DFT results

Task: estimate the HISS result for oxygen vacancy near the a-Y₂O₃/a-SiO₂ interface (0.2 Å deep in the a-SiO₂ layer measured from interface 1, bonded to 2 Si and 1 Y) (remark: one site in one model; a metastable level in HSE06; the same calculation in HSE06 missed its lab check).
Answer: E(+1/0) − E_V, with E_V of amorphous Y₂O₃ 1.01 eV